First-principles data

Q: What does HSE06 give for a thin (110)-oriented layer of CaSc₄Pd₅ (about 9 Å thick (on the ordered crystal's own axes), with Sr for the outermost Ca)?
A: The near-Fermi-level density of states (DOS, window half-width ≈ 0.2 eV) is 0.486 states/eV per atom.

Task: estimate the PET-MAD-S 1.6+D3(BJ) (machine-learned potential) result for a sulfur-on-arsenic substitution (SAs) (next to 2 Al and 2 Ga) in ordered Ga₀.₇₅Al₀.₂₅As (P4̄m2) (1 in 16).
Answer: substitution energy E_sub -0.49 eV

Task: estimate the r2SCAN result for a neutral ytterbium monovacancy (VYb) in YbCoIn₅ (P4/mmm) (28-atom cell).
Answer: average nearest-neighbor outward relaxation at the defect site -0.084 Å and maximum displacement of a host atom from its unrelaxed position 0.132 Å

Q: What does HSE06 give for roterbärite (CuPdBiSe₃)?
A: The calculated energy gap is 1.16 eV.

Task: estimate the r2SCAN+SOC result for the (001) surface of BaAsF (Cmcm) (6.5 Å film) (remark: doubtful: it includes the strain energy of another functional's geometry).
Answer: surface energy γ 0.52 J/m2

Task: estimate the MS-PBEl result for an arsenic-on-germanium substitution (As_Ge) in Zr₃TiVGe₃ (P3̄1m) (1 in 12) (remark: doubtful: it includes the strain energy of another functional's geometry).
Answer: substitution energy E_sub -0.49 eV

Task: estimate the r2SCAN result for an arsenic-on-selenium substitution (AsSe) (6-fold site) in K₂PbZrSe₄ (P2/m) (1 in 16).
Answer: a-axis length 7.390 Å, unit-cell edge length b 4.137 Å, c lattice constant 7.912 Å, average distance from the impurity site to the 6 nearest atoms 3.050 Å and change in average atomic volume -0.539 %

Task: estimate the SOGGA11 result for a zinc-on-aluminum substitution (ZnAl) in ordered Sc₀.₂₅In₀.₅Al₀.₂₅N (P3m1) (1 in 4) (remark: doubtful: the moment doesn't fit the electron count, so bands are partly filled on this k-mesh).
Answer: calculated largest energy gap near the Fermi level 1.164 eV and calculated HOMO-LUMO energy gap ΔE_HL 0.000 eV